Calculated properties

According to HSE06 hybrid DFT, PdCo2PtIn2 (P3m1) has a formation energy of -0.39 eV per atom.

At the r2SCAN meta-GGA level, AgNiCo<sub>3</sub>Nb (Cm) (Cm ordered phase, 33% dissimilar pairs) (remark: doubtful) shows a formation energy of 0.02 eV per atom.

At the r2SCAN meta-GGA level, Cd4PbS5 (R3m) shows a formation energy of -0.71 eV per atom.

At the GGA-PBEsol level, B5PAs3Sb (R3m) shows a formation energy of 0.04 eV per atom.

At the DFT-LDA level, NaPbLaBr6 (P3) (remark: doubtful: it includes the strain energy of another functional's geometry) shows a formation energy of -1.84 eV per atom.

According to RPA@r2SCAN, As<sub>5</sub>P<sub>3</sub> (P1) (P1 ordered phase, 58% dissimilar pairs) has a formation energy of 0.02 eV per atom.

According to PET-MAD-S 1.6 (machine-learned potential), CaTl2Bi2 (P63/mmc) has a formation energy of -0.27 eV per atom.

According to GGA-PBEsol, V<sub>2</sub>Pb<sub>3</sub>SrO<sub>8</sub> (Amm2) has a formation energy of -2.00 eV per atom.

According to optB88-vdW, ZrTaHf<sub>2</sub>S<sub>8</sub> (P3m1) has a formation energy of -1.63 eV per atom.

According to r2SCAN meta-GGA, LuLiTe<sub>2</sub> (R-3m) has a formation energy of -1.46 eV per atom.

At the r2SCAN meta-GGA level, AgScCs<sub>2</sub>H<sub>6</sub> (Fm-3m) shows a formation energy of -0.18 eV per atom.

At the GGA-PBEsol level, Mg4SeSTe2 (Ama2) shows a formation energy of -1.03 eV per atom.